Sr2Au6In (Fm-3m), at 2 GPa by r2SCAN-L => DOS near EF (about ±0.2 eV) 0.238 states/eV per atom
hexagonal YNiIn (P-62m) by OFR2 => DOS near EF (about ±0.2 eV) 0.792 states/eV per atom
cubic Pt (Fm-3m), under uniaxial strain of -1.2% in the [001] direction by LAK => DOS near EF (about ±0.2 eV) 1.865 states/eV per atom, mean Fermi speed 4.005 10⁵ m/s, E(ε) − E(0) 0.277 meV per atom, uniaxial normal stress (compression negative) -0.789 GPa
NbSi (Cmmm) by DFT-PBEsol => DOS near EF (about ±0.2 eV) 0.518 states/eV per atom, mean Fermi speed 7.208 10⁵ m/s, GH 78.42 GPa, Young's modulus (Voigt–Reuss–Hill average) 205.1 GPa, ν (Hill average) 0.308, aggregate compressional wave velocity VP 6.587 km/s
Hf4Ru5Zn (P4/mmm) by HSE03+SOC => DOS near EF (about ±0.2 eV) 0.283 states/eV per atom
cubic Ge₇C (P-43m), biaxial ε∥ = +1.6%, (111) plane by TPSS => DOS near EF (about ±0.2 eV) 0.090 states/eV per atom
rhombohedral Sc₄Ir₃ (R-3m), under uniaxial strain of -0.5% in the [11-20] direction by DFT-PBEsol => DOS near EF (about ±0.2 eV) 0.571 states/eV per atom, E(ε) − E(0) 0.185 meV per atom, uniaxial normal stress (compression negative) -0.681 GPa
NbV4Rh (F-43m) by DFT-PBEsol => DOS near EF (about ±0.2 eV) 1.257 states/eV per atom, GH 71.86 GPa, Young's modulus (Voigt–Reuss–Hill average) 193.2 GPa, elastic tensor component C11 295.1 GPa, elastic tensor component C12 162.0 GPa, elastic tensor component C44 75.63 GPa
orthorhombic NbGe (Immm), under uniaxial strain of +1.5% in the [100] direction by BEEF-vdW => DOS near EF (about ±0.2 eV) 0.300 states/eV per atom, mean Fermi speed 3.281 10⁵ m/s
orthorhombic Ir₂PtNiSi₄ (Amm2), constrained to the Co₂PtNiSi₄ lattice by DFT-PBEsol => DOS near EF (about ±0.2 eV) 0.319 states/eV per atom
tetragonal V₂MoGe₂ (P4/mbm), biaxial ε∥ = +2%, (110) plane by HSEsol => DOS near EF (about ±0.2 eV) 0.535 states/eV per atom, E(ε) − E(0) 12.41 meV per atom, mean in-plane stress (negative in compression) 6.948 GPa
TiNiSi4 (F222) by DFT (r2SCAN) => DOS near EF (about ±0.2 eV) 0.546 states/eV per atom
rhombohedral SrSc₂FeO₆ (R-3) by DFT-PBEsol => DOS near EF (about ±0.2 eV) 0.558 states/eV per atom, spin polarization P close to the Fermi level -100 %, largest atomic spin magnetic moment 1.707 Bohr magnetons
W3Au (Pm-3n) by v2-sregTM (remark: doubtful) => DOS near EF (about ±0.2 eV) 0.633 states/eV per atom
hexagonal CeFe₃B₂ (P6/mmm) by WC => DOS near EF (about ±0.2 eV) 1.121 states/eV per atom, largest atomic spin magnetic moment 0.000 Bohr magnetons
tetragonal PdPtSi₂ (P4mm), under uniaxial strain of -1% in the [100] direction by DFT (r2SCAN) => DOS near EF (about ±0.2 eV) 0.181 states/eV per atom, mean Fermi speed 7.595 10⁵ m/s, E(ε) − E(0) 0.528 meV per atom, uniaxial normal stress (compression negative) -1.112 GPa
rhombohedral Ta₃WS₆ (R3), under uniaxial strain of +2.4% in the [11-20] direction by MS-PBEl => DOS near EF (about ±0.2 eV) 0.495 states/eV per atom
trigonal PdPt₂NiGe₂ (P3m1) by hybrid DFT (HSE06) => DOS near EF (about ±0.2 eV) 0.251 states/eV per atom
tetragonal NbPt (P4/nmm), constrained to the NbCu lattice by MS-B86bl => DOS near EF (about ±0.2 eV) 0.611 states/eV per atom
ZrMnGe (I4/mmm) by DFT (LDA) => DOS near EF (about ±0.2 eV) 0.806 states/eV per atom, spin polarization P close to the Fermi level 39.25 %, largest atomic spin magnetic moment 1.210 Bohr magnetons
tetragonal ZrRh₆Al (P4/mmm) by BLYP => DOS near EF (about ±0.2 eV) 0.777 states/eV per atom
hexagonal NbAu₂ (P6/mmm), under biaxial strain of +3% in the (0001) plane, other dimensions fixed by DFT-PBEsol => DOS near EF (about ±0.2 eV) 0.335 states/eV per atom, E(ε) − E(0) 42.86 meV per atom, mean in-plane stress (negative in compression) 12.70 GPa
tetragonal Ni₅CuAl₄ (P4/mmm), constrained to the Ni₅CuGa₄ lattice by DFT (r2SCAN) => DOS near EF (about ±0.2 eV) 0.449 states/eV per atom
orthorhombic PdSi by SCAN+rVV10 => DOS near EF (about ±0.2 eV) 0.216 states/eV per atom
tetragonal LaIr₂Zn₂ (I4/mmm), +3.6% shear, axes [100] and [001] by HISS => DOS near EF (about ±0.2 eV) 0.281 states/eV per atom, E(ε) − E(0) 2.004 meV per atom, shearing stress (τ) 0.886 GPa
tetragonal SmMn₂Sn₂ (I4/mmm), constrained to the SmMn₂Ge₂ lattice by PBEsol+SOC => DOS near EF (about ±0.2 eV) 2.153 states/eV per atom, largest atomic spin magnetic moment 5.230 Bohr magnetons, maximum magnitude of the site-projected orbital moment 1.857 Bohr magnetons
NiAs-type AlAs by DFT (r2SCAN) => DOS near EF (about ±0.2 eV) 0.165 states/eV per atom, mean Fermi speed 6.998 10⁵ m/s
orthorhombic Zr₂BAs (Cmcm) by AM05 => DOS near EF (about ±0.2 eV) 0.400 states/eV per atom
monoclinic Zr₂Ta₂NbCo (C2/m) by LDA (VWN) => DOS near EF (about ±0.2 eV) 0.819 states/eV per atom
hexagonal InPbSb (P6₃mc), biaxial ε∥ = +3%, (0001) plane by r2SCAN+rVV10 (remark: doubtful) => DOS near EF (about ±0.2 eV) 0.379 states/eV per atom
NiTe2 (Cmcm) by HSE12s => DOS near EF (about ±0.2 eV) 0.469 states/eV per atom
monoclinic TaPt₂Se₃Te₃ (Cm) by TM => DOS near EF (about ±0.2 eV) 0.484 states/eV per atom